| formula | space group | system | theory | remark | maximum host-atom displacement [angstrom] |
|---|---|---|---|---|---|
| H4MnO2Br2 | C2/m | neutral bromine vacancy, 36-atom supercell | PBEsol | not the ground state | 0.955 |